We ran r2SCAN+rVV10 on the band of the rock of CH3 bonded to Si (mixed with the antisymmetric Si-C stretch of CH3 bonded to Si; the 2nd highest in wavenumber of 3 such; 2 modes per cell) at the reacting site before the step O-SiMe3* + Al2Me6 → O-Al2Me5* + SiMe4 (earlier: SiMe3(NMe2) binds at O-H and loses NMe2 as HNMe2) on Q³ α-cristobalite SiO2(101) surface (4.9 SiOH nm⁻²) (1.6 nm² cell) and found that its proportion of the band due to the named motion is 59 %. We ran r²SCAN on an α-In2Se3-type monolayer of GaInS3 (S-Ga-S-In-S from the bottom) (the polar form is the one with its fourfold metal below, in a form that is polar, but stacked as AbBaC, on the polar form's lattice) (remark: not checked against measurements) and found that its total-energy difference E − E(polar) is 2.92 meV per 5-atom cell. We ran ωB97M-V/SMD//B3LYP-D4 on TS1 for Si–O cleavage by HF in the SiO2 cluster model SiF3-OSi(OH)3 in aqueous solution (2 further explicit waters, etchant at 1 mol/L, associative path; at this point: Si-F forms and H transfer) and found that its Wiberg bond index (WBI) for the Si-O bond to the departing group is 0.77, its IAO charge on the central Si atom is 2.09 e, its partial charge on the leaving oxygen from intrinsic atomic orbital analysis is -1.02 e and its Wiberg bond order of the Si–F bond being formed is 0.19. When vacancy-mediated migration of Ag in niobium(III) nitride in P-6m2 (on Nb's site, paired with a vacancy of Nb, rich limits set by the pure elements or spontaneous vacancies, ignoring other compounds) is calculated with PBEsol on r2SCAN geometries (remark: the same calculation in r2SCAN missed its lab check; diffusion in real samples may be far faster), the activation energy for diffusion including vacancy formation in the niobium-rich limit is 5.83 eV and the activation energy for diffusion including vacancy formation in the nitrogen-rich limit is 3.17 eV. When an O atom (bonded to 2 Ga and 1 Zn; to 1 In, 2 Ga and 1 Zn without the defect; 1.67 Å from the defect) at an O vacancy holding two H (charge +2; as one H on metal and a hydroxyl; the missing O was bonded to 2 In, 1 Ga and 1 Zn; nearest metals Zn at 1.8 Å, Ga at 1.9 Å, In at 2.8 Å, In at 2.8 Å and In at 3.2 Å) in non-crystalline In–Ga–Zn oxide with [In]:[Ga]:[Zn] = 3:2:1 is calculated with r²SCAN (remark: not checked against measurements; a learned potential made the glass; without the cell's charged background, about 0.2 eV higher per unit of positive charge; with the core hole its sign may differ), the O 1s binding energy shift in the initial-state approximation, relative to the O mean in the pristine film is 0.32 eV and the defect-induced initial-state shift in the O 1s binding energy of the same atom is 0.23 eV. When the reaction Ru(EtCp)2* → Ru(cyclo[C(CH2CH3)CCHCHCH])(EtCp)* + H* on Ru(10-15) precovered with 5.9 CO per nm² (1.69 nm² cell) is calculated with rev-vdW-DF2 (remark: the barrier may be too low, as DFT didn't follow the whole path), the breaking C-H bond distance at the TS is 1.44 Å, the magnitude of the TS imaginary frequency with the slab atoms held fixed is 747 1/cm, the net atomic Bader charges summed over the adsorbate in the transition state is 0.19 e and the zero-point energy correction to the forward activation energy is -0.07 eV. We ran HSE06 on r2SCAN geometries on an excess Cs atom in non-crystalline La2O3 (charge +1, Fermi level at mid-gap, mean over cells' lowest sites) (remark: not checked against measurements; a learned potential made the glass; the glass settled further in some cells; this method may prefer other sites) and found that its solution energy relative to a free cesium atom is -1.13 eV. When the first transition state in the aqueous cleavage of the Si-O bond of Si(OSiH3)(OH)2-OH (a cluster model of SiO2) by HF with HCl (3 further explicit waters, etchant at 1 mol/L, its parts already together, associative path; at this point: Si-F forms and 3 H transfers) is calculated with B3LYP-D4/C-PCM, the interatomic distance r(Si-O) for the bond to the departing group is 1.639 Å, the imag. freq. (abs. value) is 236 1/cm, the forming Si–F bond distance is 2.184 Å and the entering group–reaction centre–leaving group angle is 81 °. We ran r2SCAN with semicore states on an O atom (bonded to 1 Ga and 3 Zn at 1.89 to 2.01 Å) in a-Ga-Zn-O (cation ratio Ga:Zn = 1:2) (defect-free, quenched sample 5) (remark: such values missed their lab check; a learned potential made the glass) and found that its C_Q (e²qQ/h) of ¹⁷O is -2.31 MHz. When rs-ZnO with 12.5% In and 6.25% charge-compensating vacancies on the cation sites (stress-free, one quasi-random Zn39In6O48 cell) is calculated with LDA (remark: not checked against measurements), the a-axis length is 4.268 Å. When P substituting for Sc at the coincidence interface of Al3Sc(111) with Ti(0001) (one solute atom per 0.87 nm², matched at 1:4 surface cells, rotated by 0°, Ti strained by -1.6% and -1.6%) is calculated with RPBE (remark: the same calculation in r2SCAN missed its lab check; an idealized interface, with no sites tried inside the Ti; the conductor would break within itself first), the Rice-Wang change in cleavage work per impurity atom (negative when embrittling), impurity left on the Ti side of the cleaved interface is -0.23 eV. When the reaction Al-O + H2S → Al-SH + H-O of one molecule with one Al-O bond in non-crystalline LaAlO3 (at one 1.72 Å bond picked as typical, with the attacked Al bonded to 4 O, and the leaving O to 1 Al and 2 La at angles of 127° and 127° to the bond) is calculated with r2SCAN+rVV10 (remark: a learned potential made the glass; other bonds change too; the molecule falls apart with no barrier; the attacked bond doesn't fully break; includes a lasting rearrangement of the glass), the ΔE_ZPE for the reaction (starting from the free gas and the empty glass) is 0.20 eV. When S grain-boundary diffusion in fcc Rh along the Σ5 (310)[001] symmetric tilt boundary is calculated with r²SCAN (remark: this method missed its lab check), the E_m(S_Rh–V_Rh) along [001] is 1.16 eV, the E_m(S_Rh–V_Rh) along [1-30] is 1.18 eV, the barrier to sulfur migration by an interstitial or interstitialcy mechanism along [001] is 1.26 eV and the barrier to sulfur migration by an interstitial or interstitialcy mechanism along [1-30] is 1.24 eV. When the reaction HfCp(NH)Cl2* + H* → HfCp(NH)Cl* + HCl* on Hf/N-terminated HfN(100) is calculated with rev-vdW-DF2 (remark: this method missed its lab check; the surface itself rearranges; freeing the products takes more than this barrier; only an estimate, as no saddle converged; a reactant or product has no intact minimum), the barrier height from the separately adsorbed reactants is 2.12 eV. When an O atom (bonded to 1 In and 2 Ga; 3.26 Å from the defect) at an O vacancy (charge 0; the missing O was bonded to 2 Ga and 1 Zn; nearest metals Ga at 1.5 Å, Zn at 1.8 Å, In at 2.5 Å, Ga at 3.0 Å and Zn at 3.2 Å) in non-crystalline In–Ga–Zn oxide with [In]:[Ga]:[Zn] = 2:3:1 is calculated with r²SCAN (remark: not checked against measurements; a learned potential made the glass; with the core hole its sign may differ), the O 1s binding energy shift in the initial-state approximation, relative to the O mean in the pristine film is 0.10 eV and the defect-induced initial-state shift in the O 1s binding energy of the same atom is 0.32 eV. We ran HSE06 on interstitial oxygen in amorphous indium gallium zinc oxide (In:Ga:Zn = 1:2:1) (at a site where it rests at charge 0 as a peroxide ion, with O bonded to Ga at 1.87 Å, Zn at 2.22 Å, and O bonded to Zn at 1.96 Å, In at 2.15 Å) (remark: a learned potential made the glass; not checked against measurements, and a related check on crystals missed; the RPA puts such levels lower in energy; one site in one model; includes a lasting rearrangement of the glass) and found that its (0/2-) CTL below the CBM is 1.17 eV. We ran LAK on r2SCAN geometries on an O atom (bonded to 1 In and 3 Zn; 3.91 Å from the defect) at interstitial H (charge -1; as H on metal; nearest metals Zn at 1.6 Å, Zn at 2.4 Å, Zn at 2.4 Å, Zn at 2.7 Å and Zn at 3.2 Å) in a-In-Zn-O (cation ratio In:Zn = 1:3) (remark: such values missed their lab check; a learned potential made the glass; usually not the lowest form at this charge; includes a lasting rearrangement of the glass) and found that its C_Q (e²qQ/h) of ¹⁷O is -2.52 MHz. When the band of the rock of NH2 bonded to Si (mixed with the Si-N stretch of NH2 bonded to Si; the higher in wavenumber of 2 such; 4 modes per cell) at the reacting site after the step N-MoF5* + NH3 → N-MoF4(NH2)* + HF (earlier: MoF6 binds at N-H and loses F as HF; one surface proton had also moved) on β-Si3N4(0001) with 6.0 NH2/nm² and 6.0 NH/nm² (1.5 nm² cell) is calculated with GGA-PBEsol (remark: such values missed their lab check in r2SCAN+rVV10; the product may have lower forms; less sure, as it couples to atoms that were held), the intensity-weighted band center in the harmonic approximation is 882 1/cm. We ran HISS on Ga on As's site near the interface of HfO2 on GaAs(110) (5.2 Å into the GaAs from interface 1, the upper (110) face of GaAs against HfO2, at a site bonded to 4 Ga) (remark: one site in one model; one charge is only metastable; its depth differs with its charge; the same calculation in HSE06 missed its lab check) and found that its Fermi level position above the GaAs VBM where the stable charge state changes between +2 and +1 is -0.01 eV. When F replacing O paired with Mg replacing Ga (FO–MgGa) in β-gallia in C2/m (charge 0, on the O site with 3 Ga at 1.84 to 1.94 Å and the Ga site with 6 O at 1.94 to 2.07 Å, atom: O with 2 Ga at 1.80 to 1.91 Å and 1 Mg at 2.00 Å, 2.0 Å from the defect) is calculated with HSE06 ΔSCF on r2SCAN geometries (remark: such values missed their lab check), the O 1s binding energy shift with respect to the corresponding site in the pristine bulk is -0.58 eV and the O 1s core-level binding energy shift relative to the average over O sites in the perfect crystal is -0.81 eV. We ran r²SCAN on B diffusing interstitially in dititanium nitride in P4_2/mnm (at the highest saddle for diffusion in three dimensions, B next to 6 Ti, host N displaced off the lattice sites) (remark: rough, from a coarse k-mesh) and found that its relaxation volume ΔV_rel is 11.2 Å3. We ran r²SCAN on an In atom (neighbours O at 2.09, 2.10, 2.14, 2.21 and 2.22 Å; nearest metal Ga at 2.99 Å; 3.76 Å from the defect) at an O vacancy with one H 3.1 Å away (charge 0; as H on metal; the missing O was bonded to 1 In, 1 Ga and 1 Zn; the metals nearest to the vacant site are In at 1.7 Å, Zn at 2.2 Å, Zn at 3.2 Å, In at 3.4 Å and Ga at 3.4 Å) in low-density a-InGaZnO4 (ρ = 4.75 g/cm³) (remark: not checked against measurements; a learned potential made the glass; this method's Ga and In couplings were 30 to 70% too small in two measured radicals; the isotropic part lacks core polarization; this form is never the stable one in HSE06) and found that its Fermi contact term for ¹¹⁵In is 125 MHz, its ¹¹⁵In HFCC (smallest-magnitude principal component) is 122 MHz, its ¹¹⁵In hyperfine coupling tensor principal component (intermediate in magnitude) is 123 MHz and its largest-magnitude principal value of the ¹¹⁵In hyperfine tensor is 131 MHz. When an O atom (in CO2; bonded to C, and to 2 Hf of the surface) of reacted CO2 (turned into CH2NO2 (with NH2 from the slab, on Hf)) on aminated m-HfO2(001) with 3.8 bridging NH2/nm² and 3.8 bridging OH/nm² (coverage 0.95 per nm²) is calculated with r2SCAN ΔSCF on r2SCAN+rVV10 geometries (remark: its lab check passed, but had no case like this; the surface is metastable, as it has a lower form; other products may be lower), the BE(O 1s) relative to E_vac of the surface prior to adsorption (single-line experimental calibration) is 536.84 eV, the O 1s BE shift from the substrate signal is 2.13 eV, the O 1s BE shift from the substrate line (initial-state part only) is 1.07 eV and the O 1s XPS shift due to final-state effects, measured from the substrate's own peak is 1.06 eV. We ran r²SCAN on hafnium(IV) carbide in Fm-3m (in tension along [100], other stresses relaxed) and found that its [010] lateral strain at a longitudinal tensile strain of 1% is -0.2 %, its [010] lateral strain at a longitudinal tensile strain of 2.5% is -0.4 %, its [010] lateral strain at a longitudinal tensile strain of 5% is -0.8 % and its [010] lateral strain at a longitudinal tensile strain of 7.5% is -1.1 %. We ran r2SCAN+rVV10 on V_O near the a-SiO2/1L-MoS2 interface (8.0 Å into the amorphous SiO2 from interface 1, total charge 0, reaction: Si-Si + a free H atom → Si• + H-Si, or a bridge of H) (remark: one path at one site in one model; may include a change elsewhere in the stack; the start is hardly a minimum; not checked against measurements) and found that its initial-state total energy relative to the neutral site and atomic H in vacuum is -0.08 eV. We ran GGA-PBEsol on the band of the Al-O stretch of OH bonded to Al (2 modes per cell) at the reacting site after the step O-H* + HfCl4 → O-HfCl3* + HCl on AlN(10-10) passivated with one OH group on every outermost Al and one H atom on every outermost N (0.9 nm² cell) (remark: the product may have lower forms) and found that its intensity-weighted band center in the harmonic approximation is 791 1/cm. We ran LAK on r2SCAN geometries on an H atom (of a hydroxyl; nearest O at 0.974 and 2.35 Å; its O has Ga at 1.95 Å (which has 5 O), Ga at 1.99 Å (5 O)) at interstitial H (charge +1; as a hydroxyl; nearest metals Ga at 2.5 Å, Ga at 2.5 Å, Ga at 3.3 Å, Zn at 3.4 Å and Ga at 3.5 Å) in amorphous In-Ga-Zn oxide (In:Ga:Zn = 1:3:2) (remark: such values missed their lab check, which had only other elements; a learned potential made the glass) and found that its nuclear quadrupole coupling constant C_Q of ²H is 0.274 MHz and its asymmetry η_Q of the quadrupole coupling tensor is 0.10. We ran TASK on an O vacancy in the interfacial region between Al2O3 and the Ga-terminated GaAs(001) substrate (4.7 Å into the amorphous Al2O3 from interface 2, the lower cation-terminated (001) face of GaAs against Al2O3, at a site bonded to 4 Al) (remark: one site in one model; shallow levels aren't counted; includes a wider rearrangement of the stack; a lower structure may be missing) and found that its stable charge state q at E_F = E_V (GaAs) is 2 e and its q (E_F at GaAs CBM) is 0.00 e. When an O atom (bonded to 4 In; 2.84 Å from the defect) at an O vacancy holding one H (charge -1; as H on metal; the missing O was bonded to 3 In; nearest metals In at 1.7 Å, In at 1.9 Å, In at 2.2 Å, In at 3.3 Å and In at 3.7 Å) in a-In-Zn-O (cation ratio In:Zn = 2:1) is calculated with r²SCAN (remark: not checked against measurements; a learned potential made the glass; it may ionize in a larger cell; metals trap two of the electrons, and in HSE06 such forms are almost never as stable as charge +1; without the cell's charged background, about 0.2 eV higher per unit of positive charge; with the core hole its sign may differ), the O 1s binding energy shift in the initial-state approximation, relative to the O mean in the pristine film is 0.92 eV and the defect-induced initial-state shift in the O 1s binding energy of the same atom is 0.18 eV. When an O atom (bonded to 2 Hf at 1.97 to 1.98 Å with an angle of 102°; 0.0 Å from the defect's centre; 1.2 Å into the amorphous HfO2 from the interface) at an O dangling bond (backed by two Hf) (charge -1; 1.2 Å into the amorphous HfO2 from the interface) in a stack of HfO2 (amorphous) on WS2 (monolayer) is calculated with HSE06 ΔSCF on HSE06+D3(BJ) geometries (remark: atoms' shifts narrowly missed their lab check; one small model of the interface), the O 1s binding energy shift with respect to the same atom without the defect is -2.70 eV. When the reaction in water in which H2O2, acting with HCl, oxidizes the Si–Ge bond of SiH(GeH3)2-GeH3 (a molecular model of SiGe) (3 further explicit waters, etchant at 1 mol/L, its parts already together, one-step oxidation) is calculated with PBE0-D3(BJ)/SMD//B3LYP-D4 (remark: this method missed its lab check), the Gibbs free energy of the reactant complex relative to the separated reactants at 25 °C is 24.0 kJ/mol, the relative Gibbs energy of the TS referenced to separated reactants (Si-O forms, Ge-O forms, Si-Ge breaks, O-O breaks, 2 H transfers, 25 °C) is 133.4 kJ/mol and the ΔG(separated reactants → product complex) at 25 °C is -378.1 kJ/mol. When an O atom (bonded to 3 In; 2.68 Å from the defect) at an O vacancy holding one H (charge -1; as H on metal; the missing O was bonded to 3 In; nearest metals In at 1.8 Å, In at 2.2 Å, In at 2.2 Å, In at 2.9 Å and In at 3.6 Å) in non-crystalline In–Ga–Zn oxide with [In]:[Ga]:[Zn] = 10:1:1 is calculated with HSE06 on r2SCAN geometries (remark: such values missed their lab check; a learned potential made the glass; it may ionize in a larger cell; metals trap two of the electrons, and in HSE06 such forms are almost never as stable as charge +1), the C_Q (e²qQ/h) of ¹⁷O is -2.93 MHz.